First-principles data

Formula	System	Theory	Remark	Result
decomposition of CCHCHCHC* to CHCHC* + CHC* on D0₂₃-structured (I4/mmm) ZrAl<sub>3</sub>(110) with Al termination	-	r²SCAN+rVV10//rev-vdW-DF2	the same calculation in rev-vdW-DF2 missed its lab check	activation barrier relative to the adsorbed reactant 1.34 eV
reaction Al(iPr-amd)I* → AlI* + iPr-amd* on Al-terminated NiAl(100)	iPr-amd: N,N'-diisopropylacetamidinate	rev-vdW-DF2	this method missed its lab check; DFT didn't follow the whole path	activation barrier relative to the adsorbed reactant 0.93 eV
decomposition of SiH<sub>3</sub>Cl* to SiH<sub>3</sub>* + Cl* on Co/Si-terminated CoSi(100) preloaded with 1.9 (Cp)/nm²	surface cell area 1.56 nm²	r²SCAN+rVV10//rev-vdW-DF2	the same calculation in rev-vdW-DF2 missed its lab check on clean surfaces' barriers; it may split as it lands; the barrier may be too high, as the path starts above the reactants' lowest state; the slab's lower magnetic state isn't used	activation barrier relative to the adsorbed reactant 0.61 eV
reaction Ru(C2H5)Cp(CO)2* → Ru(C2H5)Cp(CO)* + CO* on Ru(10-11)	-	r²SCAN+rVV10//rev-vdW-DF2	the same calculation in rev-vdW-DF2 missed its lab check; the saddle is mainly another motion than the bond's breaking	activation barrier relative to the adsorbed reactant 0.44 eV
*CHCHCCHCH → *CHCHCCHC + *H over Ir(100)	-	r²SCAN+rVV10//rev-vdW-DF2	the same calculation in rev-vdW-DF2 missed its lab check	activation barrier relative to the adsorbed reactant 1.21 eV
the reaction Si2H6* → 2 SiH3* on Mo(321) precovered with 6.3 Br per nm²	1.11 nm² cell	optB88-vdW//rev-vdW-DF2	the same calculation in rev-vdW-DF2 missed its lab check on clean surfaces' barriers; an adsorbed state may be short-lived; it may split as it lands; the barrier may be far too high, as the path may not begin at the reactant's lowest pose; the layer rearranges into a higher form than its reference, and a lower one may exist; only an estimate, as no saddle converged	activation barrier relative to the adsorbed reactant 0.74 eV
(CH3)2NNH2* → CH3N(CH2)NH2* + H* on Rh(111) precovered with 9.9 CO/nm²	1.01 nm² of surface per periodic cell	rev-vdW-DF2	this method missed its lab check on clean surfaces' barriers; the layer rearranges into a higher form than its reference, and a lower one may exist	activation barrier relative to the adsorbed reactant 0.74 eV; transition-state energy relative to that on the clean surface, both referenced to the gas phase -0.01 eV
reaction Al(Me-amd)* → Al* + Me-amd* on Al/Cu-terminated θ-CuAl2(101)	Me-amd: N,N'-dimethylacetamidinate	rev-vdW-DF2	this method missed its lab check	activation barrier relative to the adsorbed reactant 0.53 eV
the reaction Al(dmap)I* → AlI* + dmap* on Al/Cu-terminated η2-CuAl(001) (axes b < c < a)	dmap: 1-dimethylamino-2-propoxide	RPBE//rev-vdW-DF2	DFT didn't follow the whole path	activation barrier relative to the adsorbed reactant 1.04 eV
CH<sub>3</sub>C(CH<sub>2</sub>)N* dissociation to CH<sub>3</sub>CN* and CH<sub>2</sub>* on the Si-terminated CoSi<sub>2</sub>(111) surface at a precoverage of 2.7 Co nm⁻²	surface cell area 1.12 nm²	RPBE//rev-vdW-DF2	-	activation barrier relative to the adsorbed reactant 1.19 eV; E<sub>TS</sub> − E(separately adsorbed products) 0.60 eV; transition-state energy relative to that on the clean surface, both referenced to the gas phase -0.24 eV
reaction Ru(Me-amd)2(CO)2* → Ru(CH3NC(CH3)NCH2)(Me-amd)(CO)2* + H* on Al-terminated RuAl(100) precovered with 2.5 CH3 per nm²	1.61 nm² cell, Me-amd: N,N'-dimethylacetamidinate	r²SCAN+rVV10//rev-vdW-DF2	the same calculation in rev-vdW-DF2 missed its lab check on clean surfaces' barriers; the barrier may be far too high, as the path may not begin at the reactant's lowest pose	activation barrier relative to the adsorbed reactant 1.75 eV
the reaction SiHCl3* → SiCl3* + H* on Si-terminated IrSi(011) (axes b < a < c) precovered with 19.1 Ir per nm²	1.57 nm² cell	optB88-vdW//rev-vdW-DF2	the same calculation in rev-vdW-DF2 missed its lab check on clean surfaces' barriers; the surface itself rearranges; it may split as it lands; further bonds break past the saddle	activation barrier relative to the adsorbed reactant 0.31 eV
the reaction TaH2(NH3)Cp2* → TaH2Cp2* + NH3* on N-terminated ε-TaN(10-11)	-	r²SCAN+rVV10//rev-vdW-DF2	the same calculation in rev-vdW-DF2 missed its lab check; an adsorbate's ring lies on the surface, and has nearly left its metal	activation barrier relative to the adsorbed reactant 0.76 eV
elementary step SiH<sub>2</sub>I<sub>2</sub>* → SiHI<sub>2</sub>* + H* on the Ni/Si-terminated NiSi(111) surface precovered by 1.3 iPr-amd nm⁻²	1.54 nm² cell, iPr-amd: N,N'-diisopropylacetamidinate	r²SCAN+rVV10//rev-vdW-DF2	the same calculation in rev-vdW-DF2 missed its lab check on clean surfaces' barriers; an adsorbed state may be short-lived; the top lies below the separated reactants or products	activation barrier relative to the adsorbed reactant -0.10 eV
surface reaction CH<sub>2</sub>CCH_ads → CHCCH_ads + H_ads on HfN(100), Hf/N termination	-	RPBE//rev-vdW-DF2	-	activation barrier relative to the adsorbed reactant 1.37 eV
elementary step AlI<sub>3</sub>* → AlI<sub>2</sub>* + I* over Al/Sc-terminated Al<sub>3</sub>Sc(111) with 16.4 Al adatoms per nm²	surface cell area 1.16 nm²	r²SCAN+rVV10//rev-vdW-DF2	the same calculation in rev-vdW-DF2 missed its lab check on clean surfaces' barriers; the surface itself rearranges; the layer rearranges into a lower form than its reference; an adsorbed state may be short-lived; counts from the reactant's rearranged layer	activation barrier relative to the adsorbed reactant 0.25 eV
the reaction CH4* → CH3* + H* on Si-terminated Mo3Si(110) precovered with 7.4 CH3 per nm²	1.35 nm² cell	rev-vdW-DF2	this method missed its lab check on clean surfaces' barriers; the layer has a lower arrangement that the search missed; the barrier may be too high, as the path starts above the reactants' lowest state; the layer rearranges into a higher form than its reference, and a lower one may exist	activation barrier relative to the adsorbed reactant 1.28 eV; apparent activation barrier, referenced to the gas-phase reactant 1.16 eV; transition-state energy relative to that on the clean surface, both referenced to the gas phase 0.25 eV
elementary step SiH<sub>3</sub>Cl* → SiH<sub>3</sub>* + Cl* on the Si-terminated (10-12) surface of TaSi<sub>2</sub> at a preadsorbed Si coverage of 11.8 nm⁻²	surface cell area 1.53 nm²	rev-vdW-DF2	this method missed its lab check on clean surfaces' barriers	activation barrier relative to the adsorbed reactant 0.41 eV; E<sub>TS</sub> − E(separately adsorbed products) 1.49 eV; apparent activation barrier, referenced to the gas-phase reactant -0.02 eV
the reaction Mo(cyclo[CCHCHCHCH])(Cp)* → Mo(Cp)* + cyclo[CCHCHCHCH]* on Si-terminated hexagonal MoSi2(10-11)	-	r²SCAN+rVV10//rev-vdW-DF2	the same calculation in rev-vdW-DF2 missed its lab check; the saddle has no imaginary mode on a rigid slab	activation barrier relative to the adsorbed reactant 0.34 eV
the reaction CH2OH* → CH2* + OH* on Si-terminated ZrSi2(021) (axes c < a < b)	-	optB88-vdW//rev-vdW-DF2	the same calculation in rev-vdW-DF2 missed its lab check	activation barrier relative to the adsorbed reactant 0.99 eV
reaction Ru(CO)4* → Ru(CO)3* + CO* on Ru/Si-terminated CsCl-type RuSi(110) precovered with 4.1 CO per nm²	surface cell area 0.97 nm²	rev-vdW-DF2	this method missed its lab check on clean surfaces' barriers; it may split as it lands; the barrier may be too high, as the path starts above the reactants' lowest state; the saddle has no imaginary mode on a rigid slab	activation barrier relative to the adsorbed reactant 0.30 eV
cleavage of iodine from surface-bound SiI<sub>3</sub>OCH<sub>3</sub>, with SiI<sub>2</sub>OCH<sub>3</sub> and I both staying adsorbed, on NbSi<sub>2</sub>(10-12) terminated by silicon	-	RPBE//rev-vdW-DF2	further bonds break past the saddle; the reactant is unbound in this method, so this means little	activation barrier relative to the adsorbed reactant 0.21 eV
the reaction Ti(NH3)Cp2* → Ti(NH2)Cp2* + H* on N/Ti-terminated TiN(100)	-	RPBE//rev-vdW-DF2	the barrier may be far too high, as the path may not begin at the reactant's lowest pose	activation barrier relative to the adsorbed reactant 0.72 eV
the reaction Al(CH2CHCH2)(C2H5)2* → Al(CH2CHCH2)(C2H5)* + C2H5* on Al-terminated Ni2Al3(10-11)	-	r²SCAN+rVV10//rev-vdW-DF2	the same calculation in rev-vdW-DF2 missed its lab check; the barrier may be too low, as DFT didn't follow the whole path	activation barrier relative to the adsorbed reactant 0.26 eV; apparent activation barrier, referenced to the gas-phase reactant -2.21 eV